{"formula": "α-cristobalite SiO2(101) slab bearing 4.9 single silanols (≡Si-OH) per square nanometer of surface", "case": "those unreacted O-H bonds that were held in place (1 per cell) around the step O-SiMe3* + WF6 → O-WF5* + SiMe3F (earlier: SiMe3(NMe2) binds at O-H and loses NMe2 as HNMe2), 1.6 nm² cell", "xc": "finite-field PBEsol", "remark": "not checked against measurements; the product may have lower forms; each bond is taken as a local mode", "summed IR stretch intensity (after the step, E ⊥ surface) [km/mol]": 2}